According to r2SCAN meta-GGA, Sr6PtBi2 [P-62m] has a volume of 36.5 Å³ per atom.
At the MS-PBEl level, tetragonal Mg2Pt2ZnIn intermetallic [P-4m2] shows a volume of 19.9 Å³ per atom.
At the DFT (PBEsol) level, MoNi3Ga2 [P4/mmm] shows a volume of 12.1 Å³ per atom.
According to DFT (PBEsol), orthorhombic ordered CuFeCoSn1.5Ge0.5 [Pmm2] has a volume of 14.4 Å³ per atom.